monoclinic La₆AsP₃S₂ (C2/m) by r2SCAN+rVV10 → width of hyperbolic range 0.00 eV, mean interband ε2 from 800 to 2500 nm 0.60
orthorhombic Au₂InSb (Amm2) by r²SCAN → width of hyperbolic range 0.00 eV, mean interband ε2 from 800 to 2500 nm 59
Nb3Rh4Cu (Pmma) by r²SCAN → width of hyperbolic range 0.00 eV, mean interband ε2 from 800 to 2500 nm 67
rhombohedral Sc₄Zn₃Sn (R3̄m) by r²SCAN → width of hyperbolic range 0.00 eV, mean interband ε2 from 800 to 2500 nm 23
rhombohedral Ba₂Au₆SiBi (R3̄m) by r²SCAN → width of hyperbolic range 0.00 eV, mean interband ε2 from 800 to 2500 nm 32
tetragonal La₂Pt₄Al₃Sn (P4̄m2) by r²SCAN → width of hyperbolic range 0.00 eV, mean interband ε2 from 800 to 2500 nm 40
tetragonal BaAg₂Sb₂ (P4/nmm) by r2SCAN+rVV10 → width of hyperbolic range 0.59 eV, mean interband ε2 from 800 to 2500 nm 11
CaAg2Ga2 (I4/mmm) by r²SCAN → width of hyperbolic range 0.00 eV, mean interband ε2 from 800 to 2500 nm 23
monoclinic CaMg₉Ni₃ (C2/m) by r²SCAN → width of hyperbolic range 0.00 eV, mean interband ε2 from 800 to 2500 nm 41
Ir4PdGa5 (P4/mmm) by r²SCAN → width of hyperbolic range 0.00 eV, mean interband ε2 from 800 to 2500 nm 26
orthorhombic YPd₂Al₄ (Pnma) by r²SCAN → width of hyperbolic range 0.00 eV, mean interband ε2 from 800 to 2500 nm 36
tetragonal Ca₂CuSn (P4/mmm) by r²SCAN → width of hyperbolic range 0.29 eV, mean interband ε2 from 800 to 2500 nm 22
orthorhombic Sc₅HfZr₂ (Pbam) by r²SCAN → width of hyperbolic range 0.00 eV, mean interband ε2 from 800 to 2500 nm 44
tetragonal SrIrGe₃ (I4mm) by r²SCAN → width of hyperbolic range 0.00 eV, mean interband ε2 from 800 to 2500 nm 39
monoclinic SrPdPtBi₂ (P2₁/m) by r2SCAN+rVV10 → width of hyperbolic range 0.00 eV, mean interband ε2 from 800 to 2500 nm 32
monoclinic Ag₃ZnSn (P2₁/m) by r²SCAN → width of hyperbolic range 0.00 eV, mean interband ε2 from 800 to 2500 nm 44